formula  space group  system  functional  result
MnIn2HfO6  R3, no. 146  neutral Hf antisite on the Mn site, simulation box of 40 atoms  DFT (r2SCAN)  mean outward shift of the defect site's first shell of neighbours -0.134 Å; largest shift of a host atom 0.815 Å
Ti4C2AsP  P-6m2, no. 187  neutral Ti self-interstitial, simulation box of 32 atoms  optPBE-vdW  density of states within about 0.4 eV of the Fermi level 0.450 states/eV per atom
Sc3Rh2  -  slab model of the (0001) surface, around 11 angstroms thick, outermost scandium swapped out for hafnium  MS1  density of states within about 0.2 eV of the Fermi level 0.742 states/eV per atom
InBiS  C2/m  sheet, 5 layers  optB88-vdW  mean electron effective mass 0.14 electron masses
Hf2CrRh  P4/mmm  -  MACE-MPA-0 (machine-learned potential)  bulk modulus 149 GPa
Ir2CuO6(100)  P4_2/mnm, no. 136  4.5 Å slab  hybrid DFT (HSE06)  theoretical band gap 0.0 eV
Fe4Pt3CuNi  Cm  -  DFT (PBEsol)  density 13.57 g/cm³; mean distance to the nearest neighbour 2.558 Å; lattice constant a 8.378 Å; lattice constant b 3.674 Å; lattice constant c 7.847 Å; β of the conventional cell 109.5 °
NbPt6Ni2(100)  C2/m, no. 12  11.0 Å slab  DFT (r2SCAN)  surface energy 1.9 J/m²
Ta2WGe6(001)  C222, no. 21  20.1 Å slab  DFT (PBEsol)  density of states within about 0.2 eV of the Fermi level 0.500 states/eV per atom
TaSiC2  P-4m2, no. 115  Nb substitutional on Ta, 1 in every 8 substituted  DFT (r2SCAN)  lattice constant a 3.231 Å; lattice constant c 9.368 Å; mean distance from the doped site to its 4 nearest neighbours 2.084 Å; change in volume per atom 0.055 %
Nb3MoRu  Cmcm  (010) surface, 16.1 Å film  vdW-DF-cx  work function 3.4 eV
FeIrPt6(100)  I4/mmm, no. 139  3.9 Å slab  HISS  net magnetic moment 0.7 μB per atom